Calculated properties

tetragonal Co₄CuAg (space group P4/mmm, no. 123), superlattice with 1/1 periodicity
functional: OFR2
density of states within about 0.4 eV of the Fermi energy: 0.818 states/eV per atom
DOS spin polarization near EF: -60.10 %
largest on-site spin moment: 1.680 μB

tetragonal Ti₄CO₂N (space group P4/mmm, no. 123), superlattice with 1/1 periodicity
functional: LAK
density of states within about 0.4 eV of the Fermi energy: 0.508 states/eV per atom